| Formula | Space group | Theory | Softest optical mode frequency at q = 0 (negative if unstable) [cm-1] |
|---|---|---|---|
| Zr2Co | I4/mcm, no. 140 | r2SCAN | 87.14 |
| Sr2CuInO3S | P4/nmm, no. 129 | PBEsol | -61.32 |